Computed values

## ScBi3 (R-3m)
r2SCAN+rVV10 results
formation energy: -0.3 eV per atom

## LaYAc2Sb2 (P-4m2)
phonons alone in r2SCAN, at 300 K results
electron MFP at room temperature from r²SCAN: 2.0 nm